Within MACE-MPA-0 (machine-learned potential), Mg2TiGeO6 in C2/m is found to have a formation energy of -2.6 eV per atom.
Within LDA, CoB in Pnma, #62 (+1.5% (100) biaxial strain) is found to have a computed band gap of 0.0 eV. When unstrained CoB (Pnma) is measured, the band gap is 0 eV (a metal, no gap).
Within MACE-MPA-0 (machine-learned potential), WPtS4 in P-3m1, #164 (remark: doubtful: it includes the strain energy of another functional's geometry) is found to have a formation energy of -0.4 eV per atom.
Ga2Al5P7 in R3m, #160 was studied in PBEsol, where its mean electron effective mass equals 0.34 electron masses.
ZrPt3 in Pm-3m, #221 (at the lattice parameters of LaPt3) was studied in HSE06, where its computed band gap equals 0.0 eV.
ordered VS0.5Se1.5 in Pmn2_1, #31 (-1.5% (001) biaxial strain) was studied in r²SCAN+rVV10, where its volume equals 20 Å³ per atom.
Within r2SCAN, TaMo3Ru10Co2 in I4/mmm (at 5 GPa) is found to have a computed band gap of 0.0 eV.
Within PBEsol, YAuSnS3 in Cmcm, #63 (-0.75% (001) biaxial strain) is found to have a mean electron effective mass of 0.33 electron masses.